Computed values

monoclinic calcium titanium silicate (100) covered by cubic MgAg(110)
functional: r²SCAN+rVV10
remark: this method failed a lab check: work of separation
ideal work of separation: 0.90 J m-2

tetragonal Sr₄P₂O(001) covered by tetragonal boron arsenate (100)
functional: r²SCAN+rVV10
ideal work of separation: 1.23 J m-2
minimum atom–atom distance between film and substrate: 1.68 Å
interfacial dipole energy: 3.05 eV

orthorhombic potassium trisulfide (100) covered by B20 PdGa(100)
functional: r²SCAN+rVV10
minimum atom–atom distance between film and substrate: 2.27 Å
interfacial dipole energy: 0.23 eV

interface of cadmium selenide with aluminum antimonide on GaSb(110)
functional: HSE06 + spin-orbit coupling
remark: this method failed a lab check: barrier for electrons
conduction band offset of AlSb with respect to CdSe: 1.281 eV

potassium/silicon(110)
functional: r²SCAN
interfacial energy γ: 0.73 J m-2

crystalline niobium in contact with a-ZrO₂, interfacial oxygen 2 nm⁻²
functional: r²SCAN with HSE06 band edges
remark: a learned potential made the glass; doubtful
p-SBH: 4.106 eV

monoclinic niobium pentoxide (001)/orthorhombic potassium triselenide (110) interface
functional: r²SCAN+rVV10 with HSE06 band edges
valence band offset of Nb₂O₅ with respect to K₂Se₃: -3.28 eV
conduction band offset of Nb₂O₅ with respect to K₂Se₃: -0.66 eV

interface of InₓAl₁₋ₓAs (x = 0.625) with InₓGa₁₋ₓAs (x = 0.25) on InP(001)
functional: HSE06 + spin-orbit coupling
conduction band offset of In₀.₂₅Ga₀.₇₅As with respect to In₀.₆₂₅Al₀.₃₇₅As: -0.289 eV
valence band offset of In₀.₆₂₅Al₀.₃₇₅As with respect to In₀.₂₅Ga₀.₇₅As: -0.251 eV
calculated band gap of In₀.₆₂₅Al₀.₃₇₅As: 1.149 eV
calculated band gap of In₀.₂₅Ga₀.₇₅As: 0.609 eV

titanium dioxide (112) [I4₁/amd] covered by D022 NbGa₃(001)
functional: r²SCAN+rVV10
minimum atom–atom distance between film and substrate: 2.07 Å
interfacial dipole energy: -0.99 eV

orthorhombic ruthenium diarsenide (010) covered by tetragonal tantalum dioxide (100)
functional: r²SCAN+rVV10
minimum atom–atom distance between film and substrate: 1.85 Å
interfacial dipole energy: 0.17 eV

TiN(001) on SiC(10−10) (4H structure)
functional: r²SCAN+rVV10 with HSE06 band edges
n-SBH: 1.63 eV

single-layer hafnium disulfide supported on tantalum(111)
functional: r²SCAN+rVV10
remark: the sheet didn't stay whole
unrelaxed work of separation W_sep: 2.506 J m-2
equilibrium interlayer distance deq: 1.531 Å
contact work function: 3.926 eV
ΔE_vac on adding the sheet: 1.148 eV